DFT results

formula	system	functional	remark	result
the reaction cyclo[CH(O)CH2CHCHCHCH]* → cyclo[CCHCH2CH(O)CHCH]* + H* on Ru(10-15)	-	rev-vdW-DF2	not checked against measurements	reaction energy for separately adsorbed reactants and products 0.12 eV
amorphous TiO2 surface bearing 4.1 OH groups per nm²	reaction EtOH → OEt* + H* (by O-H scission; EtOH = ethanol), lateral cell area: 1.46 nm²	HSE06-D3(BJ)//r2SCAN+rVV10	not checked against measurements; one patch of a glass that a learned potential made	reaction energy before product desorption, relative to the separated reactants -0.59 eV
bond scission of adsorbed PF3 that gives PF2* and F* on rhodium (211)	-	RPBE//rev-vdW-DF2	not checked against measurements	reaction energy for separately adsorbed reactants and products -0.03 eV
the reaction SiF3CH3* → SiF2CH3* + F* on W(110)	-	r2SCAN+rVV10//rev-vdW-DF2	not checked against measurements	reaction energy for separately adsorbed reactants and products -0.77 eV
clean TiN(100) surface	reaction EtSH → SEt* + H* (by S-H scission, on the surface's metal atoms; EtSH = ethanethiol), lateral cell area: 1.16 nm²	r2SCAN+rVV10	not checked against measurements	reaction energy before product desorption, relative to the separated reactants -1.27 eV
the reaction Cu(P(CH3)3)(acac)* → Cu(acac)* + P(CH3)3* on Cu(111)	acac: acetylacetonate	optB88-vdW//rev-vdW-DF2	this method puts whole depositions too far uphill	reaction energy for separately adsorbed reactants and products 0.00 eV
the reaction TaF2* → TaF* + F* on Si-terminated TaSi2(10-12)	-	RPBE//rev-vdW-DF2	this method puts whole depositions too far uphill	reaction energy for separately adsorbed reactants and products -0.18 eV
BH2OH* fragmentation step giving BH2* + OH* on an Mo(321) slab	-	RPBE//rev-vdW-DF2	not checked against measurements	reaction energy for separately adsorbed reactants and products -1.18 eV